Simulation summary

## Ti(HBr)(NH2)(ads) → Ti(NH2)(ads) + HBr(ads) on mixed-terminated (N/Ti) TiN(100)
RPBE//rev-vdW-DF2 results
remark: freeing the products takes more than this barrier; a reactant or product has no intact minimum
intrinsic activation energy of the surface step, from the adsorbed reactant: 0.46 eV

## wurtzite gallium mononitride (P63mc), interstitial tungsten, spin magnetic moments of 0 and 1 μB in charge states +4 and +3, respectively, metastable in charge state +3
r²SCAN results
mass-weighted displacement ΔQ between charge states +4 and +3: 3.82 amu^½ Å
maximum atomic displacement between charge states +4 and +3: 0.19 Å

## Mo(NH3)Cl5* dissociation to MoCl5* + NH3* on β-Mo2N(001) (Mo/N termination)
harmonic transition-state theory on rev-vdW-DF2 results
remark: this method missed its lab check on barriers; only an estimate, as no saddle converged
log10 of the rate constant of the forward reaction in s⁻¹ at 200 °C: 8.5
log10 of the rate constant of the forward reaction in s⁻¹ at 300 °C: 9.3
log10 of the rate constant of the forward reaction in s⁻¹ at 400 °C: 9.9

## GaN in the flat-layer P6_3/mmc-type hexagonal structure (planarity imposed), 8.33% of cation sites occupied by B, film constrained in plane to the (0001) net of the wurtzite phase, equibiaxial strain +2%, alloy modeled by one Ga44B4N48 SQS
PBEsol results
remark: not checked against measurements
relative energy (wurtzite film = 0): 402.9 meV per formula unit

## CO on Mo(110) with 10.7 preadsorbed N atoms per nm², slab area 1.12 × 10⁻¹⁴ cm² per cell
r2SCAN+rVV10//rev-vdW-DF2 results
remark: the same calculation in rev-vdW-DF2 missed its lab check on clean surfaces; the layer has a lower arrangement that the search missed
energy of adsorption (negative = exothermic): -1.11 eV
E_ads − E_ads(clean surface), positive if weaker: 1.05 eV

## H at the Rh/TiN coincidence phase boundary with (111) planes facing each other and Ti-terminated TiN, 1 solute per 1.00 nm², 16:13 surface unit cell match, twist angle 13.9°, TiN strain -0.4% and -0.4%
PBEsol results
remark: the same calculation in r2SCAN missed its lab check; an idealized interface, with no sites tried inside the TiN; the conductor would break within itself first
Rice-Wang change in cleavage work per impurity atom (negative when embrittling), impurity left on the TiN side of the cleaved interface: -1.18 eV

## amorphous In-Ga-Zn oxide (In:Ga:Zn = 2:2:1), O atom (neighbours Ga at 1.89 Å (which has 4 O), In at 2.12 Å (6 O), In at 2.31 Å (5 O)), defect-free, quenched sample 1, 1 eV broadening, energy scale calibrated to ZnO's measured peak
LAK with a full core hole on r2SCAN geometries results
remark: not checked against measurements; a learned potential made the glass
maximum cross-section σ_max of the 1st of 2 O K-edge absorption peaks: 1.31 Mb
O K-edge XAS peak cross-section (peak 2 of 2): 0.85 Mb

## β-trisilicon tetranitride, nitrogen vacancy, charge +2, spin 1/2, on the N site with 3 Si at a mean 1.73 Å, about Cs symmetry, nucleus: Si with 4 N at 1.72 to 1.76 Å, 2.96 Å from the atom with the most spin, mean of 4 alike
DD-PBE0 on HSE06 geometries results
remark: this charge is never the stable one; the isotropic part lacks core polarization
isotropic hyperfine constant a(²⁹Si): -5.38 MHz
axial component b of the ²⁹Si hyperfine tensor (A∥ = a + 2b): -0.36 MHz

## monoclinic HfO2 (P21/c), Sn on Hf's site next to interstitial O, charge 0, on the O site with 3 Hf at 2.04 to 2.14 Å, atom: Hf with 8 O at 2.07 to 2.28 Å, 2.2 Å from the defect
r2SCAN ΔSCF results
remark: such values missed their lab check, which had only other elements; the frozen core may make Hf's shifts 10 to 20% too large
ΔBE(Hf 4f) vs. defect-free bulk: 0.21 eV
initial-state component of the hafnium 4f XPS chemical shift, referenced to the defect-free host: 0.25 eV
final-state term of the Hf 4f CLS (referenced to the defect-free bulk): -0.04 eV

## gas-phase dissociative electron attachment e⁻ + Rh(EtCp)(C2H4)2 → Rh(C2H4)2 + EtCp⁻
B2GP-PLYP-D3(BJ)//ωB97X-D3(BJ) results
remark: not checked against measurements
thermodynamic threshold energy at 0 K: 2.14 eV

## LaOs2Si2 (I4/mmm), orientation-averaged, single crystal, diffuse surface scattering (p = 0)
PBEsol + a Boltzmann size-effect model results
remark: not checked against measurements; its bulk resistivity comes from a calculation that missed its lab check
295 K resistivity of a 5 nm-thick film: 35.6 uOhm cm
295 K resistivity of a 10 nm-thick film: 27.5 uOhm cm
295 K resistivity of a 20 nm-thick film: 23.3 uOhm cm
295 K resistivity of a 50 nm-thick film: 20.9 uOhm cm

## reaction HfHCl3(g) + e⁻ → HfHCl2(g) + Cl⁻(g)
PBE0-D3(BJ)//ωB97X-D3(BJ) results
remark: not checked against measurements
thermodynamic threshold energy at 0 K: 1.83 eV

## the gas-phase dissociation Pt(CO) → Pt + CO
r2SCAN-D4//ωB97X-D3(BJ) results
remark: not checked against measurements; includes a large, rough spin-orbit shift; a ground state's spin is unsure
BDE at 0 K: 3.33 eV

## scandium monosilicide (Cmcm), Sc-rich by 0.2 at.%
r2SCAN + dilute-defect thermodynamics results
remark: this method missed its lab check on diffusion in compounds
sum of effective vacancy formation and migration energies for Sc vacancy diffusion along b at 300 °C: 6.66 eV
Q_eff ∥ b (300 °C, Sc antisite-vacancy pair, formation + migration): 3.78 eV
effective Arrhenius activation energy at 300 °C for interstitial diffusion of Sc along [010], defect formation included: 5.81 eV

## gaseous hydrogen peroxide (H2O2), O atom (bonded to H and O; one of 2 alike), isolated gas-phase molecule
r2SCAN on r2SCAN+rVV10 geometries results
net Bader charge of the oxygen atom in the ground state: -0.67 e
Bader charge on core-ionised O, counting the hole's positive charge: -0.34 e

## surface formed by adsorbing HBr on bare AlN(10-10) at an areal density of 2.2 nm⁻², periodic surface cell, 0.93 nm² in area
HSE06//r2SCAN+rVV10 results
change in vacuum level on surface modification, aligned to the potential in the slab interior: 1.05 eV

## aluminium (Fm-3m), constant hydrostatic P = 8 GPa, tension ∥ [100], other σij relaxed, σ and ε referenced to the state under P alone
r²SCAN results
lateral strain ε_lat normal to the plane containing the load axis and [010] at 15% longitudinal tensile strain: -3.2 %

## organosilicate glass (SiCOH) with CH3/Si = 2/3 (Si27C18O45H54 model), reaction Si-O + H2S → Si-SH + H-O of one molecule with one Si-O bond, at one 1.63 Å bond picked for a low transition state, with the attacked Si bonded to 3 O and 1 C, and the leaving O to 2 Si at an angle of 140° to the bond, before the molecule comes
r2SCAN+rVV10 results
remark: the glass is a bond-switching model
net atomic charge on the attacked Si (Bader): 3.15 e
net atomic charge of the leaving O from Bader analysis: -1.65 e

## H-transfer step from adsorbed CHCHO to the Cu(111) surface, CHCHO* → CHCO* + H*
harmonic transition-state theory on optB88-vdW//rev-vdW-DF2 results
remark: the same calculation in rev-vdW-DF2 missed its lab check on barriers
log10 of the rate constant of the forward reaction in s⁻¹ at 200 °C: 4.2
log10 of the rate constant of the forward reaction in s⁻¹ at 300 °C: 5.9
log10 of the rate constant of the forward reaction in s⁻¹ at 400 °C: 7.1
log10 of the reverse reaction rate per site in s⁻¹ at unit coverages and 300 °C: 6.0

## wurtzite-structure AlN with 16.7% of its cation sites occupied by Y, Al40Y8N48 SQS (one configuration), (0001) film strained biaxially by +2%, homogeneous +P to -P or reverse switching through the layered hexagonal structure
HSE06 on r2SCAN+rVV10 geometries results
remark: not checked against measurements
switching barrier Eb: 270.9 meV per formula unit

## diamond cubic elemental silicon (Fd-3m), substitutional sulfur atom neighboring interstitial chlorine, net spin moment: 0 μB for charge +1, 1 μB for charge 0
HSE06 results
remark: it has rearranged away from the named sites; such energies were too low in their lab check
vertical electron photoionization energy of the defect in charge state 0: 0.61 eV
vertical emission energy for radiative hole capture at charge state 0: 0.53 eV

## perovskite BaTiO3 with 6 Ca for Ba in 8 formula units, one quasi-random cell, stress-free, space group P42mc, pseudocubic axes a ≤ b ≤ c, single domain at 0 K and fixed strain
r2SCAN+rVV10 with PBEsol's Born charges and ε∞ results
remark: this method missed its lab check; the perovskite cell's tilts and polarity may come from its cation order; the cell is polar, so this may be a frozen ferroelectric's response
b-axis relative permittivity between −1 and +1 MV/cm: 151
change in polarization along b on applying 1 MV/cm: 13.28 μC/cm2
volumetric capacitive energy density at 1 MV cm⁻¹ along b: 5.74 J/cm³

## gaseous diethyl sulfide (Et2S), S atom (bonded to 2 C), isolated gas-phase molecule
RPBE ΔSCF on r2SCAN+rVV10 geometries results
S 2p3/2 ionization potential (IP, relative to vacuum, aligned to one experimental line): 168.43 eV
S 2p3/2 chemical shift referenced to the sulfur atom bonded to 2 H in the free H2S molecule: -1.77 eV

## Hf(OiPr)4 adsorbed on 4H-SiC(0001), with one OH on each top Si atom, molecular adsorption, coverage 0.56 nm⁻²
r2SCAN+rVV10 results
remark: an idealized termination
closest bonding distance of adsorbate Hf to surface O: 2.42 Å
min. d(H···O), H-bond with surface O-H as the donor: 1.48 Å
maximum change in Hf–O bond length upon adsorption: 0.148 Å
maximum change in C–O bond length upon adsorption: 0.028 Å